Computed values

## MnHfTe4 (P2/m)
r2SCAN+rVV10 results
layer thickness between outermost nuclei: 3.49 Å
layer spacing in the crystal: 6.53 Å
shortest contact between layers: 3.90 Å